Calculated properties

Formula; System; Method; Remark; log10 of the ratio of the uptake rate on Ru(0001) to that on SiO2 at 150 °C
pristine Ru(0001) compared to a-SiO2 with a surface OH density of 4.1 per nm²; "initial uptake of tricarbonyl(trimethylenemethane)ruthenium after the inhibitor trimethoxy(propyl)silane (100 Pa; a full layer wherever it stays), precursor at 10 Pa"; transition-state theory on rev-vdW-DF2//r2SCAN+rVV10 (no better than guessing on published processes); "this method missed its lab check on sticking probabilities; first steps on ideal surfaces, not a film's selectivity; one patch of a glass that a learned potential made; the reference surface relaxed to a lower form; the slab has a lower form; this approach missed its lab check on selectivity; uptake on Ru(0001) may be too high"; -1.1